Q: What does HSE06 on r2SCAN geometries give for an In atom (bonded to 6 O; 2.78 Å from the defect) at interstitial H (charge +1; as a hydroxyl; nearest metals In at 2.6 Å, In at 2.6 Å, In at 2.6 Å, In at 2.7 Å and In at 2.8 Å) in amorphous form of In2O3 (remark: such values missed their lab check, which had only other elements; a learned potential made the glass)?
A: The C_Q(¹¹⁵In) is -257 MHz.

Task: estimate the HSE06 on r2SCAN geometries result for an In atom (bonded to 6 O; 2.88 Å from the defect) at interstitial H (charge +1; as a hydroxyl; nearest metals Zn at 2.4 Å, Zn at 2.6 Å, In at 2.7 Å, In at 2.9 Å and In at 2.9 Å) in amorphous oxide of In and Zn in the atomic ratio 2:1 (remark: such values missed their lab check, which had only other elements; a learned potential made the glass).
Answer: C_Q(¹¹⁵In) -243 MHz